Computed values

In2BN2As (space group Imm2) | PBEsol | volume 15 Å^3/atom
Cs5RbI6 (space group No. 164) | PBE+D3(BJ) | volume 56 Å^3/atom